r2SCAN predicts that the neutral point defect V_Ni (site 1 of 2) in Ni6InSb [P-6m2] (24-atom simulation cell) has an average DOS within approximately ±0.4 eV of the Fermi level of 0.881 states/eV per atom.
r2SCAN gives the point defect Zr_Ta in Ca2LaTaO6 [R-3] (1/7 substitution) a lattice parameter a of 5.935 angstrom, a unit cell dimension c of 14.32 angstrom, a ⟨d⟩ from the doped site to its 6 NNs of 2.101 angstrom and a relative change in volume per atom of 0.781 %.